## Bi4Au2O9 in P-421c
r²SCAN results
bulk modulus: 65 GPa

## Al3 B1 S6 in Pmn2_1
r²SCAN results
bulk modulus: 28 GPa

## Ag1 Au1 In2 S4 in I-42m
r²SCAN+rVV10 results
energy of formation: -0.45 eV per atom

## MoTc2Si in P4/mmm, spin-orbit: if heavy
linear response in r²SCAN results
electron-phonon coupling λ in r2SCAN, with any correction for spin-orbit coupling: 0.47